First-principles data

InNiNb4C2 (#187), (11-20) facet, 7.8 Å film by HSE06 → workfunction 3.47 eV
TaAsTe (#71), (100) facet, 7.1 Å film by MGGAC → workfunction 5.19 eV
CuV5 (#10) by HSE06 → DOS within ~0.4 eV of E_F 0.685 states/eV per atom
Sc3PTe (#11), (010) facet, 7.8 Å film by PBEsol → workfunction 3.45 eV
SnVNbTi (#216), (110) facet, 4.5 Å film by PBEsol → DOS within ~0.2 eV of E_F 1.088 states/eV per atom, near-E_F spin polarization 5.49 %, largest local magnetic moment (spin contribution) 0.409 Bohr magnetons
InAu3Pd (#15) by optPBE-vdW → DOS within ~0.4 eV of E_F 0.293 states/eV per atom
ZnCd5Se6 (#156) by DD-r2SCANH → calculated widest DOS gap near the Fermi level E_F 1.719 eV, calculated energy separation between the highest filled and lowest empty states 1.719 eV
NbTa2Cr3C6 (#156), substitutional Si impurity at the C site (site 5 of 6), 1 in 24 by PBEsol → DOS within ~0.4 eV of E_F 0.552 states/eV per atom, near-E_F spin polarization 21.53 %, total spin magnetic moment of the cell 13.44 Bohr magnetons, largest local magnetic moment (spin contribution) 1.502 Bohr magnetons
Zr3Ba4O10 (#139), substitutional P impurity at the O site (site 3 of 4), 1 in 20 by HSE06 (remark: doubtful: the run may have ended in a false, metastable or unconverged electronic or spin state) → calculated widest DOS gap near the Fermi level E_F 2.026 eV, calculated energy separation between the highest filled and lowest empty states 0.000 eV
NbSiSe (#129) by rev-vdW-DF2 → DOS within ~0.4 eV of E_F 0.416 states/eV per atom
Zn2CdMgSe4 (#156), neutral interstitial Zn, 32-atom cell, from the pure elements by LDA (remark: doubtful: it includes the strain energy of another functional's geometry) → E_f 1.73 eV
Zr2Cu2SiGeAs2 (P-4m2) by r2SCAN → mean atomic volume 16.4 Å³ per atom
AlRbS2 (#40), (110) facet, 13.1 Å film by N12 (remark: doubtful: it includes the strain energy of another functional's geometry) → surface energy σ 0.50 J/m2
Rh (R-3m), (0001) surface, 4.4 Å film by rMS-RPBEl → DOS within ~0.2 eV of E_F 1.670 states/eV per atom
Ti2Sn3S4Se6 (Cm), sheet, 2 layers by vdW-DF-cx → energy of cleavage 0.33 J/m2
AlInAsSb (#160), substitutional Zn impurity at the In site (next to 1 As and 3 Sb), 1 in 8 by LDA (remark: doubtful: the moment doesn't fit the electron count, so bands are partly filled on this k-mesh) → total spin magnetic moment of the cell 0.527 Bohr magnetons, largest local magnetic moment (spin contribution) 0.098 Bohr magnetons